First-principles data

Al<sub>2</sub>PdTi (Fm-3m), P = 4.5 GPa by r2SCAN (remark: doubtful) -> maximum local spin moment 1.403 μB
pyrochlore Mn<sub>2</sub>O<sub>7</sub>Y<sub>2</sub>, in the ferromagnetic phase by r2SCAN -> maximum local spin moment 2.893 μB